When CH₃OH adsorbate on Ru(101̄5) predosed with 1.2 dmpd per square nanometre (1.69 nm² cell, dmpd: 2,4-dimethylpentadienyl) is calculated with RPBE//rev-vdW-DF2 (remark: the same calculation in rev-vdW-DF2 missed its lab check on clean surfaces; the clean surface's cell may differ in width), the adsorption energy penalty vs. the clean surface (positive = weaker binding) is 0.08 eV.

We ran r2SCAN+rVV10 on Nb/1T-HfS₂ monolayer with one upper-face S monovacancy (one Nb atom, no substrate) (as adsorbed, incident from above) and found that its Nb Bader charge is 0.49 e, its Hirshfeld moment on Nb is 0.72 Bohr magnetons, its net spin magnetization is 1 Bohr magnetons, its shortest Nb-S distance is 2.41 angstrom and its shortest Nb-Hf distance is 2.88 angstrom.

We ran RPBE//rev-vdW-DF2 on the surface step SiH₃CH₃* → CH₃* + SiH₃* on Si-terminated C54-TiSi₂(111) with a preadsorbed Br coverage of 8.8 nm⁻² (lateral cell area: 1.36 nm²) (remark: the surface itself rearranges; an adsorbed state may be short-lived; the layer has a lower arrangement that the search missed; the search may have missed a lower arrangement of the layer; may include a further rebuilding of the surface; the layer is metastable; only an estimate, as no saddle converged; the reactant is unbound in this method, so this means little) and found that its reaction barrier measured from the adsorbed reactant is 3.25 eV.

We ran DD-PBE0 on HSE06 geometries on Sc on Hf's site in HfZrO4 (Pc) (polar orthorhombic phase, Hf and Zr in alternate (001) planes, charge +1, spin 1, about C1 symmetry, nucleus: O with 1 Sc at 2.15 Å, 1 Hf at 2.25 Å and 1 Zr at 2.27 Å, with the most spin, mean of 2 alike) (remark: a lower, rearranged state exists) and found that its ¹⁷O isotropic hyperfine coupling constant is -21.2 MHz, its anisotropic part b of the ¹⁷O hyperfine interaction (A∥ = a_iso + 2b) is -58.9 MHz, its eQV_zz/h at the ¹⁷O nucleus is -13.3 MHz and its Voronoi spin population of the atom is 0.788 electrons.

We ran DD-PBE0 on HSE06 geometries on V_O-Zn_Ga in beta-Ga₂O₃ (C2/m, monoclinic) (charge 0, spin 1/2, on the O site with 3 Ga at a mean 1.91 Å and the Ga site with 6 O at a mean 2.00 Å, about C1 symmetry, nucleus: O with 3 Ga at 1.84 to 1.95 Å, 1.85 Å from the atom with the most spin) (remark: this charge is never the stable one) and found that its ¹⁷O isotropic hyperfine coupling constant is -51.7 MHz, its anisotropic part b of the ¹⁷O hyperfine interaction (A∥ = a_iso + 2b) is -10.5 MHz, its eQV_zz/h at the ¹⁷O nucleus is 6.69 MHz and its Voronoi spin population of the atom is 0.064 electrons.

We ran r2SCAN on Al diffusing by the vacancy mechanism in TaN (P6̄2m, hexagonal) (Ta-site substitutional–vacancy pair, vacancy also on the Ta site) (remark: not checked against measurements; may not be converged with the cell's size) and found that its Eb(solute–vacancy), with Eb > 0 for attraction is -0.37 eV.

When the band of the bend of CH bonded to two C and Ru (mixed with the C-C stretch of CH bonded to two C and Ru; the 2nd highest in wavenumber of 5 such; 2 modes per cell) at the reacting site after the step Si-H* + Ru(EtCp)(dmpd) → Si-Ru(EtCp)* + Hdmpd (dmpd = 2,4-dimethylpentadienyl) on H-terminated Si(100)-(2×1) (one H per dimer atom) (A_cell = 1.2 nm²) is calculated with PBEsol (remark: not checked against measurements; the product may have lower forms; rough, from few k-points), the in-plane IR intensity per cell (x + y) is 5.6 km/mol.

When an O atom (bonded to 1 In and 2 Ga; 3.06 Å from the defect) at an O vacancy (charge 0; the missing O was bonded to 2 Ga and 1 Zn; nearest metals Ga at 1.5 Å, Zn at 1.8 Å, In at 2.5 Å, Ga at 3.0 Å and Zn at 3.2 Å) in amorphous mixed oxide of indium, gallium and zinc in the atomic proportions 2:3:1 is calculated with r2SCAN (remark: such values missed their lab check; a learned potential made the glass), the ¹⁷O quadrupolar coupling constant C_Q is 6.06 MHz and the quadrupolar asymmetry is 0.47.

We ran LAK on r2SCAN geometries on an O atom (bonded to 2 In and 2 Zn at 1.99 to 2.23 Å) in amorphous mixed oxide of indium, gallium and zinc in the atomic proportions 2:1:1 (melt-quench model no. 8, without defects) (remark: such values missed their lab check; a learned potential made the glass; the sign means little, as η is near 1) and found that its ¹⁷O quadrupolar coupling constant C_Q is -1.50 MHz.

We ran transition-state theory on r2SCAN+rVV10 with rev-vdW-DF2's prefactor on an isolated Pt adatom on the bare RuAl(110) surface (remark: this method missed its lab check on barriers; the program warned about an electronic state; the slab's magnetism may be an artefact) and found that its rate constant k_hop(25 °C) per path, easiest direction is 85 s⁻¹, its rate constant k_hop(100 °C) per path, easiest direction is 10000 s⁻¹, its rate constant k_hop(250 °C) per path, easiest direction is 2.4e+06 s⁻¹ and its rate constant k_hop(400 °C) per path, easiest direction is 4.9e+07 s⁻¹.

We ran optB88-vdW//rev-vdW-DF2 on acac loss from adsorbed Ir(acac)(CO)₂, giving Ir(CO)₂* and acac*, over Ir(211) at a precoverage of 7.7 NH per nm² (1.82 nm² cell, acac: acetylacetonate) (remark: the same calculation in rev-vdW-DF2 missed its lab check on clean surfaces' barriers) and found that its saddle-point energy with respect to the gaseous reactant is -1.70 eV and its ΔETS relative to the clean surface (gas-phase reference for both) is 2.51 eV.

We ran harmonic transition-state theory on rev-vdW-DF2 on the reaction CH3CHCH2* → CH2CHCH2* + H* on N/Ti-terminated TiN(100) (remark: this method missed its lab check on barriers) and found that its log10 of the forward rate constant in s⁻¹ at 200 °C is 1.4, its log10 of the forward rate constant in s⁻¹ at 300 °C is 3.2, its log10 of the forward rate constant in s⁻¹ at 400 °C is 4.5, its 300 °C reverse rate constant per site at unit coverages, log10(k/s⁻¹) is 6.6 and its log10 of the probability of reaction per surface impingement from the gas at 300 °C is -8.9.